Simulation summary

Within r²SCAN+rVV10, CoCp(CO)2 adsorbed on Ir(111), with a quarter layer of O in fcc hollows (2×2) (coverage 0.98 per nm², intact) (remark: partly dissociated, with a bond stretched by over 18%; at best metastable, as a reacted form is lower in r2SCAN+rVV10; a bond of the surface opens) is found to have a d<sub>min</sub>(Co_ads-Ir_surf) of 2.53 Å, a d<sub>min</sub>(C_ads-Ir_surf) of 1.94 Å, a d<sub>min</sub>(C_ads-O_surf) of 1.31 Å, a largest adsorption-induced change in Co-C bond length of 0.353 Å, a largest adsorption-induced change in C-O bond length of 0.052 Å and a largest C-C bond length change, adsorbed minus free molecule of -0.032 Å.